crystal; symmetry; case; theory; result
CuAuSn; I4/mmm; +0.5% biaxial strain in the (001) plane; DFT-r2SCAN; lowest q = 0 optical phonon frequency ν_opt (minus sign if imaginary) 27.40 cm^-1
CaGeBr₄; C2/m, monoclinic; -; r2SCAN+rVV10; average Br-site bond length (3 nearest neighbors) 2.852 Å
Cu₂InO₄; I4₁/a, tetragonal; -; BEEF-vdW; "electronic DOS in a window of about ±0.4 eV centered on the Fermi energy 0.415 states/eV per atom; spin polarization around the Fermi energy 24.81 %; maximum atom-resolved spin moment 0.166 Bohr magnetons"
BaGa₂Se₂Te₂; Cccm, orthorhombic; -; PET-MAD-S 1.6 (machine-learned potential); formation energy -1.1 eV/atom